- TiMo<sub>2</sub>Al<sub>2</sub>(1 0 0) surface (space group P4/mbm), 6.7 Å slab: r2SCAN+SOC density of states within about 0.2 eV of the Fermi level 0.756 states/eV per atom
- AgInSe2O8 (space group C2/m), neutral O vacancy (site 1 of 3), 36-atom cell, from the pure elements: rev-vdW-DF2 (remark: doubtful: it includes the strain energy of another functional's geometry) formation energy 0.81 eV